Computed values

crystal  space group  system  method  remark  magnetic moment [μB per atom]
CaNiO2  P4/mmm  pressurized to 4 GPa  r²SCAN-L  doubtful  0.06
MgMnRh2  Fm-3m  with the lattice vectors of MgTaRh2  LAK  -  1.16